Calculated properties

TaRh$_{3}$Al$_{2}$ (space group P4/mmm) / r²SCAN / intraband plasma frequency Ω$_{p}$ 5.4 eV / rms Fermi velocity √⟨v_F²⟩ 0.73 ×10⁶ m/s / ħω_ln 13 meV / λ-weighted rms phonon frequency √⟨ω²⟩ 16 meV / EPC constant λ × second moment of the phonon energy ⟨ω²⟩ 85 meV² / median phonon energy weighted by α²F(ω)/ω 12 meV
Y$_{5}$Zr$_{3}$Ni$_{16}$As$_{12}$ (space group P$\bar{6}$2m) / PBEsol / intraband plasma frequency Ω$_{p}$ 1.5 eV / rms Fermi velocity √⟨v_F²⟩ 0.15 ×10⁶ m/s / N_↑(E$_{F}$) + N_↓(E$_{F}$) 0.58 per eV per atom / total e–ph coupling constant 0.38 / λ$_{tr}$ 0.41 / phonon energy ħω where cumulative λ$_{tr}$(ω) reaches λ$_{tr}$/2 17 meV
fcc copper / r²SCAN / intraband plasma frequency Ω$_{p}$ 9.3 eV / rms Fermi velocity √⟨v_F²⟩ 1.15 ×10⁶ m/s / N_↑(E$_{F}$) + N_↓(E$_{F}$) 0.29 per eV per atom / total e–ph coupling constant 0.13 / λ$_{tr}$ 0.13 / phonon energy ħω where cumulative λ$_{tr}$(ω) reaches λ$_{tr}$/2 19 meV; vs lab value: plasma energy = 8.76 eV (Drude fit to optical data), electron–phonon coupling constant = 0.08 (femtosecond pump-probe reflectivity)
Ba$_{3}$Al$_{2}$Sn$_{2}$ (space group Immm) / r²SCAN / intraband plasma frequency Ω$_{p}$ 2.0 eV / rms Fermi velocity √⟨v_F²⟩ 0.39 ×10⁶ m/s / ħω_ln 12 meV / λ-weighted rms phonon frequency √⟨ω²⟩ 15 meV / EPC constant λ × second moment of the phonon energy ⟨ω²⟩ 69 meV² / median phonon energy weighted by α²F(ω)/ω 12 meV
LaIr$_{3}$B$_{2}$ (space group P6/mmm) / PBEsol + SOC / intraband plasma frequency Ω$_{p}$ 4.0 eV / rms Fermi velocity √⟨v_F²⟩ 0.47 ×10⁶ m/s / N_↑(E$_{F}$) + N_↓(E$_{F}$) 0.37 per eV per atom / total e–ph coupling constant 0.69 / λ$_{tr}$ 0.78 / phonon energy ħω where cumulative λ$_{tr}$(ω) reaches λ$_{tr}$/2 8.7 meV
Pt$_{2}$Sn$_{3}$ (space group P6$_{3}$/mmc) / r²SCAN / a-axis plasma energy 6.3 eV / ħω_p,c 4.1 eV
Fe$_{5}$Ni$_{4}$ (space group I4/mmm) / PBEsol / spin-resolved plasma frequency (majority channel) 4.9 eV / N(E$_{F}$) for majority spin 0.16 per eV per atom / e–ph coupling parameter λ$_{maj}$ of majority-spin electrons 0.078 / transport EPC parameter in the majority spin channel 0.075 / spin-resolved plasma frequency (minority channel) 2.0 eV / minority-spin density of states at the Fermi level 0.81 per eV per atom
Ni$_{3}$In$_{2}$Sn (space group P6/mmm) / PBEsol + SOC / intraband plasma frequency Ω$_{p}$ 4.9 eV / rms Fermi velocity √⟨v_F²⟩ 0.47 ×10⁶ m/s / ħω_ln 15 meV / λ-weighted rms phonon frequency √⟨ω²⟩ 18 meV / EPC constant λ × second moment of the phonon energy ⟨ω²⟩ 67 meV² / median phonon energy weighted by α²F(ω)/ω 17 meV